compound & symmetry & method & shear modulus G [GPa] & E [GPa] \\
\hline
CdHg2Te2Se & Imm2, #44 & r²SCAN+rVV10 & 13 & 36 \\
Sn3Sc & Pm-3m, #221 & r²SCAN+rVV10 & 14 & 40 \\
GeBrF & Pnma, #62 & r²SCAN+rVV10 & 12 & 28 \\
Au3Sr2Ba2 & I2_13, #199 & r2SCAN meta-GGA & 9 & 25 \\